{"formula": "bare Mo(110)", "case": "band of the Si-C stretch of CH3 bonded to Si (one mode per cell) at the reacting site before the step Cl* + SiMe3* → SiMe3Cl (earlier: SiMe3Cl dissociates at its bond to Cl), 1.1 nm² cell", "xc": "PBEsol", "d_avg of the bonds involved in the stretching mode [angstrom]": 1.898}
{"formula": "α-cristobalite SiO2(101) with 4.9 single silanols per nm²", "case": "band of the O-H stretch of weakly hydrogen-bonded OH bonded to Si (one mode per cell) at the reacting site after the step O-HfI3* + H → O-HfI2* + HI (earlier: HfI4 binds at O-H and loses I as HI), 1.6 nm² cell", "xc": "rev-vdW-DF2", "remark": "the product may have lower forms", "d_avg of the bonds involved in the stretching mode [angstrom]": 0.985}
{"formula": "β-Si3N4(0001) with NH2 and NH coverages of 6.0 and 6.0 nm⁻²", "case": "band of the Si-N stretch of NH2 bonded to Hf and Si (4 modes per cell) at the reacting site before the step N-HfCl(NH2)2* + NH3 → N-Hf(NH2)3* + HCl (earlier: HfCl4 binds at N-H and loses Cl as HCl, then NH3 replaces the grafted group's Cl with NH2, releasing HCl (twice)), in-plane cell area of 1.5 nm²", "xc": "rev-vdW-DF2", "d_avg of the bonds involved in the stretching mode [angstrom]": 1.772}